formula, symmetry, functional, result
Bi₄F₆S₃, "I4̄3d, #220", HSE, theoretical direct gap Eg^dir 1.68 eV
Rb8Pd3PtGe4O16, P-4, HSE, theoretical direct gap Eg^dir 1.28 eV; theoretical SOC-corrected band gap 1.20 eV
BiInTe, "Pnma, #62", HSE, theoretical direct gap Eg^dir 0.96 eV
CdGaLiS₃, "Pnnm, #58", HSE, theoretical direct gap Eg^dir 2.26 eV; theoretical SOC-corrected band gap 2.25 eV